First-principles data

compound; symmetry; system; theory; remark; result
hydrolysis of the Ge–O bond in the SiGe cluster model GeH(SiH3)2-OH by H2O in aqueous solution; -; associative pathway in pure water, 3 extra explicit H2O; PBE0-D3(BJ)/SMD//B3LYP-D4; this method missed its lab check; "Gibbs energy of the reactant complex relative to the separated reactants (25 °C) 10.3 kJ/mol; Gibbs energy of the intermediate relative to the separated reactants (adduct, 25 °C) 100.5 kJ/mol; Gibbs energy of the product complex relative to the separated reactants (25 °C) 13.1 kJ/mol"
alpha-quartz GeO2; -; H at an interstitial site, charge +1, C1 symmetry, local vibrational mode: the 3rd highest of 3, a bend or wag of H across its bond to O, in a phonon gap; r²SCAN; its lab check passed, but had no case like this; "harmonic wavenumber 691 cm-1; harmonic wavenumber (¹⁸O in place of ¹⁶O at an O 0.99 Å from the defect's H) 688 cm-1"
non-crystalline In-Zn oxide of metal composition In:Zn = 1:2; -; "Zn atom (bonded to 5 O; 3.35 Å from the defect) at an O vacancy holding one H (charge -1; as H on metal; the missing O was bonded to 3 Zn; nearest metals Zn at 1.7 Å, Zn at 1.7 Å, Zn at 2.8 Å, Zn at 3.1 Å and In at 3.1 Å)"; r²SCAN; "not checked against measurements; a learned potential made the glass; it may ionize in a larger cell; metals trap two of the electrons, and in HSE06 such forms are almost never as stable as charge +1; includes a lasting rearrangement of the glass; without the cell's charged background, about 0.2 eV higher per unit of positive charge; with the core hole its sign may differ"; "initial-state Zn 1s binding-energy shift (relative to its element's mean in the defect-free film) -0.32 eV; initial-state Zn 1s binding-energy shift (relative to the same atom without the defect) -0.28 eV"
reaction W(CH3C(CH2)(CH3)N)((CH3)3CN)(N(CH3)2)2* → W((CH3)3CN)(N(CH3)2)2* + CH3C(CH2)(CH3)N* on W(110); -; -; harmonic transition-state theory on rev-vdW-DF2; "this method missed its lab check on barriers; the barrier may be far too high, as the top wasn't joined to the reactant; no saddle, as the path falls straight to the products"; "log10 of the forward rate constant in s⁻¹ (200 °C) 6.0; log10 of the forward rate constant in s⁻¹ (300 °C) 7.3; log10 of the forward rate constant in s⁻¹ (400 °C) 8.2; log10 of the backward rate constant in s⁻¹ (300 °C, per site at unit coverages) -5.5"
Pt on Ta's site in amorphous Ta39Al14N47; -; mean over sites; r²SCAN; "not checked against measurements; a learned potential made the glass; some hops don't start from their lowest state; some hops differ from the host atom's; sites were chosen for an easy hop of the host's atom"; "binding energy to a neighbouring Ta vacancy (positive if they attract) -0.57 eV; activation energy of the vacancy hop relative to Ta's own (barrier difference less binding) 0.26 eV"
amorphous InGaZnO4 with 6.9 OH per nm²; -; band of the O-H stretch of hydrogen-bonded OH bonded to Ga and In (one mode per cell) at the reacting site before the step O-SiH3* + H2O → O-SiH2(OH)* + H2 (earlier: SiH3(NiPr2) binds at O-H and loses NiPr2 as HNiPr2), 1.2 nm² cell; r2SCAN+rVV10; "such values missed their lab check in r2SCAN+rVV10; one small patch, and a learned potential made the glass; rough for a hydrogen-bonded group"; anharmonic wavenumber (Morse estimate) 3123 cm-1
RuAl; Pm-3m; Bi migration by the vacancy mechanism, on Ru's site, paired with a vacancy of Ru, rich limits set by the pure elements or spontaneous vacancies, ignoring other compounds; optB86b-vdW on r2SCAN geometries; "the same calculation in r2SCAN missed its lab check; may not be converged with the cell's size; an upper bound; diffusion in real samples may be far faster"; "activation energy of diffusion with equilibrium vacancies (Ru-rich) 3.79 eV; activation energy of diffusion with equilibrium vacancies (Al-rich) 2.53 eV"
tin substituting for gallium near the interface of amorphous Al2O3 on amorphous InGa3Zn2O8; -; z = 0.7 Å into a-InGa3Zn2O8 (z = 0 at interface 1), bonding neighbors: 4 O; HSE; "one site in one model; a metastable level; the glass itself may hold the carrier; includes a wider rearrangement of the stack; not converged with the cell's size; this method missed its lab check"; "transition level above valence band of amorphous InGa3Zn2O8 (0/-1) 2.28 eV; transition level below conduction band of amorphous InGa3Zn2O8 (0/-1) 0.58 eV; transition level above valence band of amorphous Al2O3 (0/-1) 2.03 eV; transition level below conduction band of amorphous Al2O3 (0/-1) 3.41 eV"